zinc metagermanate [Amm2, no. 38], +2.4% uniaxial strain along [010] / r²SCAN / lowest ω_opt(Γ) (< 0 if imaginary): 81.48 cm^-1 / average high-frequency dielectric constant: 3.134 / n∞ (orientational average): 1.770
Ga2TeSe [P-6m2] / r²SCAN+D3(BJ) / atomic volume: 27.4 Å³/atom
cobalt monoboride [P6_3/mmc, no. 194] / GGA-PBEsol / single-crystal elastic constant C13: 236.5 GPa / single-crystal elastic constant C33: 409.8 GPa / single-crystal elastic constant C44: 192.7 GPa / Poisson's ratio νH in the Hill approximation: 0.293 / isotropic aggregate VP: 8.262 km/s / transverse wave speed cT in a polycrystalline solid: 4.469 km/s
lanthanum tantalum selenide (LaTaSe4) [Cmc2_1, no. 36] / r²SCAN / atomic volume: 26.6 Å³/atom
Ru-Cu-Ag compound RuCu2Ag [F-43m, no. 216] / TM / E_f: 0.51 eV per atom
Ni2Ga2Si [P-3m1] / PET-OMat-S (machine-learned potential) / arithmetic mean of the Voigt and Reuss shear moduli: 64.50 GPa / VRH-averaged elastic modulus E: 166.5 GPa / single-crystal elastic constant C11: 216.2 GPa / single-crystal elastic constant C12: 99.02 GPa / single-crystal elastic constant C13: 77.22 GPa / single-crystal elastic constant C33: 255.7 GPa
Y4BiAsO4 [Cmmm] / r²SCAN / ρ: 6.084 g/cm3 / average nearest-neighbor distance: 2.464 Å / unit cell dimension a: 5.404 Å / b lattice parameter: 13.15 Å / c-axis length: 5.404 Å / average distance d_avg from Bi to the 20 nearest atoms: 3.671 Å
Y-Pd-Al compound YPd3Al2 [P6/mmm, no. 191] / PET-OMat-S (machine-learned potential) / arithmetic mean of the Voigt and Reuss shear moduli: 53.07 GPa / VRH-averaged elastic modulus E: 138.2 GPa / single-crystal elastic constant C11: 182.9 GPa / single-crystal elastic constant C12: 70.17 GPa / single-crystal elastic constant C13: 84.78 GPa / single-crystal elastic constant C33: 209.0 GPa
SnSi4Ge2C [Cm, no. 8], -4.5% biaxial strain in the (001) plane, other dimensions held / GGA-PBEsol (remark: without LO-TO splitting) / highest phonon wavenumber at q = 0 (without LO–TO splitting): 802 cm^-1
mercury zinc cadmium selenide (Hg2Zn3CdSe6) [P1, no. 1] / LDA (remark: doubtful: it includes the strain energy of another functional's geometry) / E_f: -0.47 eV per atom
Sb3Al2P3As2 [Imm2] / MS2 / D(E) averaged from about 0.2 eV below to about 0.2 eV above EF: 0.279 states/eV per atom
lithium cadmium aluminum selenide (LiCd2AlSe4) [I-4, no. 82] / SevenNet-l3i5 (machine-learned potential) / atomic volume: 26.6 Å³/atom
Sr3Se2Te [P-3m1, no. 164] / N12 / Debye characteristic temperature from elastic data: 240.5 K
vanadium monoxide [P-62m, no. 189] / GGA-PBEsol / net magnetization: 0.31 Bohr magnetons per atom
rubidium lithium zinc sulfide (RbLiZnS2) [C2/c, no. 15], +4.5% biaxial strain in the (100) plane, other dimensions held / OFR2 / calculated lowest direct bandgap: 2.565 eV
Ba2CuAl2 [R-3m] / optB88-vdW / E_f: -0.25 eV per atom